At the DFT (r2SCAN) level, BaU2O7 (barium diuranate) (space group I4_1/amd) shows a bulk modulus of 80 GPa.
At the r2SCAN+U level, cavoite (V3CaO7) shows a shear modulus of 39 GPa and a Young's modulus of 96 GPa.
At the DFT (r2SCAN) level, Ti4ZnIn3 (space group P4/mmm) shows a volume of 18.2 Å³ per atom.
At the r2SCAN+rVV10 level, CdSr2Br6 (space group P-3) shows a bulk modulus of 36 GPa.
At the HSE06, with a core hole level, Sn3Ti2O10 (space group Cmm2) shows a range of the O 1s binding energies over the sites in HSE06 of 0.60 eV.
According to Meep, on r2SCAN, Au3Pd2Ca (space group Cmmm) has a wire-grid extinction ratio at 193 nm of 14.2 dB and a wire-grid transmittance at 193 nm of 25 %.
According to DFT (r2SCAN), AlHg2CuTe4 (space group Pmn2_1) has a free path beyond which half of the heat is carried at 300 K by the Boltzmann equation in r2SCAN of 69.9 nm, a mean lattice thermal conductivity with one isotope of each element at 300 K by the Boltzmann equation in r2SCAN of 1.16 W/(m K) and a share of the heat-carrying phonons' scattering that is by four-phonon collisions at 300 K by the Boltzmann equation in r2SCAN of 25.0 %.
At the r2SCAN+rVV10 level, sphalerite zinc telluride shows a lattice thermal conductivity in its best direction at 300 K by the Boltzmann equation in r2SCAN of 20.56 W/(m K).
According to HSE06, of the electrons alone, at long wavelengths, Ta2ThO7 (space group C2/m) has a birefringence of 0.137 and a refractive index of 2.151.
At the DFT (r2SCAN) level, PmZn3 (space group P63/mmc) shows a spread of the superconducting gap over the Fermi surface in r2SCAN of 28 %, a coherence length without defects in r2SCAN of 160 nm, a London penetration depth without defects of 62 nm, a product of λ and the phonons' mean square energy in r2SCAN of 92 meV² and a logarithmic mean energy of the phonons that couple in r2SCAN of 7.5 meV.
At the a photodiode's simulation (drift-diffusion, with HSE06's gap and AMSET on r2SCAN's bands) level, rock-salt magnesium sulfide (space group Fm-3m) shows a photodiode bandwidth of 5.24 GHz, a bandwidth-efficiency product of 5.24 GHz, a saturation current density of 505.9 A/cm² and a quantum efficiency at 193 nm of 100 %.
At the DFT (r2SCAN) level, Ag7Ir (space group Fm-3m) shows a net moment of 0.00 μB per atom.
At the G0W0 with the Wannier-Mott model (from r2SCAN) level, SnMg2Se4 (space group Pnma) (remark: with the binding by the Wannier-Mott model) shows a theoretical optical gap by G0W0 and the Bethe-Salpeter equation of 2.84 eV.
According to hybrid DFT (HSE06), SrGaAsO (space group P63mc) (temperature: 300) has a lattice thermal conductivity in its best direction at 300 K by the Boltzmann equation in HSE06 of 10.13 W/(m K), a mean lattice thermal conductivity with one isotope of each element at 300 K by the Boltzmann equation in HSE06 of 8.33 W/(m K), a share of the heat-carrying phonons' scattering that is by four-phonon collisions at 300 K by the Boltzmann equation in HSE06 of 9.7 %, a free path beyond which half of the heat is carried at 300 K by the Boltzmann equation in HSE06 of 28.2 nm, a lattice thermal conductivity along a at 300 K by the Boltzmann equation in HSE06 of 10.13 W/(m K) and a lattice thermal conductivity along b at 300 K by the Boltzmann equation in HSE06 of 10.13 W/(m K).
At the anisotropic Eliashberg theory in PBEsol level, AlY2S (space group Cmcm) shows a superconducting temperature by anisotropic Eliashberg theory of 0.5 K.
At the DFT (r2SCAN) level, Mo3Nb (space group Immm) shows a shear modulus of 109 GPa and a Young's modulus of 285 GPa.